Computed values

bare (-111)-oriented monoclinic HfO2 surface, ordered monolayer of the phosphonic acid C12H11O3P (R-PO(OH)2 → RPO3H* + H*, R = biphenyl-4-yl, H* on a surface anion) by r²SCAN+rVV10 on rev-vdW-DF2 geometries (remark: this kind of calculation missed its lab check; at one density or more, a proton has passed between the heads, so the equation gives their average form) → packing density with the lowest energy per molecule (out of 2.29 and 4.58) 2.29 molecules/nm²